Simulation summary

SevenNet-0 (machine-learned potential) predicts that intermetallic Ag8Cu (C2/m) has a Hill-averaged shear modulus GH of 16.60 GPa, a Young's modulus (Voigt–Reuss–Hill average) of 46.98 GPa, a polycrystalline Poisson's ratio ν (Hill average) of 0.415, a longitudinal wave velocity of the polycrystalline aggregate of 3.418 km s⁻¹, a transverse elastic wave velocity in the polycrystal of 1.301 km s⁻¹ and a Debye temperature derived from elastic moduli of 169.5 K.